{"compound": "GaHfRh₂", "space_group": "P4/mmm, tetragonal", "method": "r2SCAN+SOC", "density of states within about 0.4 eV of the Fermi energy [states/eV per atom]": 0.447}
{"compound": "(112̄0) CSi₇Sn₂ surface", "space_group": "R3m, rhombohedral", "system": "3.8 Å thick layer", "method": "DFT-PBEsol", "density of states within about 0.2 eV of the Fermi energy [states/eV per atom]": 0.346}
{"compound": "Ni₃PtSi₄", "space_group": "P2₁/m, monoclinic", "system": "Sn_Si defect (next to 6 Ni and 2 Si), substitution level 1/16", "method": "DFT-PBEsol", "substitution energy [eV]": 1.0}
{"compound": "(100) AsGa₂InN₂ surface", "space_group": "Imm2, orthorhombic", "system": "5.2 Å thick layer", "method": "DFT-r2SCAN", "mean NN distance [Å]": 2.052, "film thickness (nucleus to nucleus) [Å]": 4.644, "minimum interatomic distance [Å]": 1.945}
{"compound": "Mo₄TaW₄", "system": "(100)-oriented film, thickness ≈ 10 Å, indices referred to the ordered cell, Cr substituted for the outermost Mo", "method": "DFT-HSE06", "remark": "doubtful: the result may owe much to the strain of another method's geometry", "net magnetization [Bohr magnetons per atom]": 0.8}
{"compound": "(010) Ca₃Pd₂Sn₃ surface", "space_group": "C2/m, monoclinic", "system": "9.2 Å thick layer", "method": "DFT-HSE06", "remark": "doubtful: the cells may differ in a second way, such as a distortion that only some of them made, so their differences needn't come from the stated change", "vacuum work function [eV]": 3.1}
{"compound": "Cd₂SeTe", "space_group": "P4/nmm, tetragonal", "system": "Ga_Cd defect (next to 1 Se and 5 Te), Ga doping level: 6.25%", "method": "DFT-HSE06", "density of states within about 0.4 eV of the Fermi energy [states/eV per atom]": 0.099}
{"compound": "(110) AlMg₄Pt₅ surface", "space_group": "P4/mmm, tetragonal", "system": "8.3 Å thick layer", "method": "DFT-HSE06", "vacuum work function [eV]": 4.2}
{"compound": "AgTi", "system": "(101)-oriented film, ~14 Å thick, outermost Ag replaced by Cu", "method": "BLYP", "vacuum work function [eV]": 3.5}
{"compound": "(112̄0) AuBaSn surface", "space_group": "P6₃/mmc, hexagonal", "system": "9.4 Å thick layer", "method": "MS-PBEl", "vacuum work function [eV]": 3.4}
{"compound": "Ge₃RuV₁₂", "space_group": "Pmmm, orthorhombic", "system": "neutral Va_V defect (site 3 of 5), calculated in a cell of 32 atoms", "method": "DFT-PBEsol", "density of states within about 0.4 eV of the Fermi energy [states/eV per atom]": 1.012}
{"compound": "BaBi₂Sn", "system": "(001)-oriented film, thickness ≈ 9 Å, indices referred to the ordered cell, As substituted for the outermost Bi", "method": "DFT-PBEsol", "remark": "doubtful: the cells may differ in a second way, such as a distortion that only some of them made, so their differences needn't come from the stated change", "density of states within about 0.2 eV of the Fermi energy [states/eV per atom]": 0.596}
{"compound": "Ga₅In₂P₃Sb₄", "space_group": "P1, triclinic", "system": "Mg_Ga defect (site 3 of 5), substitution level 1/15", "method": "DFT-HSE06", "calculated E_LUMO − E_HOMO [eV]": 0.000}
{"compound": "(101) FeTi₄ surface", "space_group": "I4/m, tetragonal", "system": "11.0 Å thick layer", "method": "DFT-r2SCAN", "vacuum work function [eV]": 3.2}
{"compound": "(010) SSe₂Y₂ surface", "space_group": "Immm, orthorhombic", "system": "5.6 Å thick layer", "method": "DFT-HSE06", "ionisation energy [eV]": 6.3}
{"compound": "Ti3In", "space_group": "Fm-3m", "method": "PBEsol+DMFT", "largest persistent d-electron local moment in the paramagnet [Bohr magnetons]": 1.051, "largest instantaneous d-shell magnetic moment [Bohr magnetons]": 1.880}
{"compound": "AuKTe", "space_group": "P6₃/mmc, hexagonal", "method": "r2SCANh", "calculated E_LUMO − E_HOMO [eV]": 0.000}
{"compound": "Au₅GaSr", "space_group": "I4̄m2, tetragonal", "method": "DFT-HSE06", "calculated band gap [eV]": 0.0}
{"compound": "(112̄0) Au₂NiSb₆ surface", "space_group": "P3̄1m, trigonal", "system": "10.2 Å thick layer", "method": "DFT-r2SCAN", "density of states within about 0.2 eV of the Fermi energy [states/eV per atom]": 0.446}
{"compound": "Ruddlesden-Popper barium orthostannate", "system": "C_O defect (next to 1 Sn), C doping level: 25%", "method": "mBJ", "net spin magnetic moment per cell [Bohr magnetons]": 2, "largest local magnetic moment (spin contribution) [Bohr magnetons]": 0.768}
{"compound": "(110) cobalt monoboride surface", "space_group": "I4₁/amd, tetragonal", "system": "6.2 Å thick layer", "method": "DFT (LDA)", "density of states within about 0.2 eV of the Fermi energy [states/eV per atom]": 0.681}
{"compound": "B₂CoFeLa", "space_group": "I4̄m2, tetragonal", "system": "neutral Fe_Co defect, 25-atom cell, μi = μi(pure element)", "method": "optB88-vdW", "remark": "doubtful: it includes the strain energy of another functional's geometry", "E_form [eV]": 0.5}
{"compound": "MnIrCoGe", "space_group": "F-43m", "system": "Ag substituting for Ir, 1 in 8", "method": "DFT-PBEsol", "substitution energy [eV]": 2.0}
{"compound": "Nb4GaGe", "space_group": "P4/mcc", "system": "(101) surface, 6.0 Å film", "method": "DFT-PBEsol", "density of states within about 0.2 eV of the Fermi energy [states/eV per atom]": 0.892}
{"compound": "(001) aluminum surface", "space_group": "P4₁32, cubic", "system": "5.2 Å thick layer", "method": "mBEEF", "remark": "doubtful: it includes the strain energy of another functional's geometry", "surface energy γ [J/m2]": 0.9, "experiment": "Al (Fm-3m): mean surface energy = 1.14 J/m² (at 23-32% of melting temperature, possibly oxidized surface, void annealing)"}
{"compound": "(112̄0) AlF₆LiRb₂ surface", "space_group": "P3̄m1, trigonal", "system": "8.8 Å thick layer", "method": "DFT-r2SCAN", "surface energy γ [J/m2]": 0.4}
{"compound": "HfSHBr", "system": "In substituting for Hf in a sheet, 1 in 9", "method": "PET-OMat-S (machine-learned potential)", "substitution energy [eV]": 4.2}
{"compound": "HfPdSi", "space_group": "Pnma, orthorhombic", "system": "neutral Alᵢ defect, 24-atom cell, μi = μi(pure element)", "method": "DFT-PBEsol", "E_form [eV]": 5.2}
{"compound": "N₃Sr₂V", "space_group": "C2/c, monoclinic", "system": "Sn_V defect, substitution level 1/4", "method": "DD-RSH-CAM", "calculated E_LUMO − E_HOMO [eV]": 0.000, "net spin magnetic moment per cell [Bohr magnetons]": 1, "largest local magnetic moment (spin contribution) [Bohr magnetons]": 0.303}
{"compound": "(100) As₃Ga₃In₂Sb₂ surface", "space_group": "Imm2, orthorhombic", "system": "4.2 Å thick layer", "method": "HLE16", "ionisation energy [eV]": 6.3}
{"compound": "Ba₂GeMg₂Pb", "space_group": "Imma, orthorhombic", "method": "rSCAN", "remark": "doubtful: it includes the strain energy of another functional's geometry", "mixing energy relative to BaMgPb and BaMgGe in the P4/nmm structure [meV atom⁻¹]": 17.31}
{"compound": "Hf₂Se₁₀V₂Zr", "space_group": "C2/m, monoclinic", "method": "rVV10", "atomic volume [Å³/atom]": 24}